Computed values

silver copper fluoride AgCu2F6 (C2/m)
functional: DFT-r2SCAN
root-mean-square displacement of silver atoms along a at 298 K: 0.113 Å
Ag rms displacement from equilibrium along b, ⟨u_b²⟩^(1/2), at 298 K: 0.102 Å
√⟨u_c²⟩ of Ag at 298 K: 0.099 Å
root-mean-square displacement of copper atoms along a at 298 K: 0.098 Å
Cu rms displacement from equilibrium along b, ⟨u_b²⟩^(1/2), at 298 K: 0.090 Å
√⟨u_c²⟩ of Cu at 298 K: 0.116 Å

barium cerium platinum oxide Ba2CePtO6 (Fm-3m)
functional: DFT-r2SCAN
root-mean-square displacement of Ba along one axis at 298 K: 0.089 Å
root-mean-square displacement of Ce along one axis at 298 K: 0.058 Å
root-mean-square displacement of Pt along one axis at 298 K: 0.051 Å
root-mean-square displacement of O along one axis at 298 K: 0.098 Å

huntite-type YbAB, at 600 K
functional: DFT-r2SCAN
cubic anharmonicity of the forces at classical thermal amplitudes as a percentage of the harmonic term: 17
percent 4-phonon contribution to τ⁻¹ of heat-carrying phonons: 11
Wigner coherence term as a percentage of total κL: 31

andalusite (Al2SiO5), at 300 K
functional: DFT-r2SCAN
cubic anharmonicity of the forces at classical thermal amplitudes as a percentage of the harmonic term: 12
percent 4-phonon contribution to τ⁻¹ of heat-carrying phonons: 7
Wigner coherence term as a percentage of total κL: 7